With HSE06 hybrid DFT, we obtain for rhombohedral Pb<sub>2</sub>CGe (R3m) an E<sub>f</sub> of 1.1 eV/atom.